Q: What does ωB97X-D3(BJ) give for the reactant complex of the gas-phase protolysis Zn(C2H5)(NH2) + NH3 → Zn(NH2)2 + C2H6 (singlet)?
A: The d(H–C) for the bond formed by the reaction is 3.38 angstrom and the Mayer bond order for the hydrogen–carbon bond established in the course of the reaction is 0.00.

Task: estimate the ωB97M-V/SMD//B3LYP-D4 result for the first transition state in the aqueous cleavage of the Ge-F bond of Ge(OH)3-F by HF with H3O⁺ (3 further explicit waters, etchant at 1 mol/L, its parts already together, associative path; at this point: Ge-F forms and H transfer).
Answer: WBI(Ge–F_leaving) 0.61, net atomic charge of the germanium centre from intrinsic atomic orbitals 1.85 e, IAO charge on the leaving F -0.58 e and Wiberg bond index (WBI) for the incipient Ge–F bond 0.10

Q: What does r2SCAN give for a pair made of a substitutional C impurity and the F interstitial in diamond-cubic Ge (Fd$\bar{3}$m) (at the measured lattice, charge -1, C2v symmetry, local vibrational mode: the 3rd highest of 3) (remark: the cell may be too small)?
A: The KE(defect C)/KE(mode) is 0.94 and the tilt of the defect C atom's oscillation direction away from ⟨110⟩ is 0 deg.

Task: estimate the rev-vdW-DF2 result for the band of the bend of CH bonded to two C and Hf (mixed with the C-C stretch of CH bonded to two C and Hf; the 4th highest in wavenumber of 6 such; 2 modes per cell) at the reacting site after the step HfCp(NMe2)3 → Hf(C5H5)(NMe2)2* + NMe2* on bare Si(100), with buckled dimers (p(2×2)) (1.2 nm² cell) (remark: not checked against measurements; the product may have lower forms).
Answer: infrared intensity per cell for polarization perpendicular to the surface 4.4 km/mol